DFT results

crystal & space group & system & theory & remark & result \\
\hline
β-Ga2O3 & C2/m, #12 & complex formed by a substitutional lithium impurity at the gallium site and a substitutional chlorine impurity at the oxygen site, charge +1, spin 1, on the Ga site with 4 O at a mean 1.84 Å and the O site with 3 Ga at a mean 1.91 Å, about Cs symmetry, nucleus: Ga with 6 O at 1.93 to 2.07 Å, 1.99 Å from the atom with the most spin, mean of 2 alike & HSE06 & - & ⁶⁹Ga nuclear quadrupole coupling eQV_zz/h 11.6 MHz; EFG asymmetry parameter η 0.43; N↑ − N↓ in the atom's Voronoi cell -0.006 electrons; atomic s spin population ρ_s (PAW sphere) -0.004 electrons; p-orbital spin population in the atom's PAW sphere -0.006 electrons \\
wurtzite GaN & - & complex formed by a vacant nitrogen site and a substitutional zinc impurity at the gallium site, charge +1, spin 1/2, about Cs symmetry, nucleus: Ga with 4 N at 1.93 to 1.98 Å, 3.07 Å from the atom with the most spin, mean of 2 alike & DD-PBE0 on HSE06 geometries & this charge is never the stable one & ⁶⁹Ga nuclear quadrupole coupling eQV_zz/h 10.0 MHz; N↑ − N↓ in the atom's Voronoi cell 0.004 electrons \\
α-Al2O3 & R-3c & Cl on O's site next to Ga on Al's site, charge +2, spin 1/2, about C1 symmetry, nucleus: Ga with 4 O at 1.80 to 2.11 Å and 1 Cl at 2.33 Å, part of the defect, 2.63 Å from the atom with the most spin & HSE06 & - & ⁶⁹Ga nuclear quadrupole coupling eQV_zz/h 47.2 MHz; EFG asymmetry parameter η 0.58; N↑ − N↓ in the atom's Voronoi cell 0.000 electrons; atomic s spin population ρ_s (PAW sphere) -0.001 electrons; p-orbital spin population in the atom's PAW sphere -0.002 electrons; d-orbital spin population in the atom's PAW sphere 0.002 electrons \\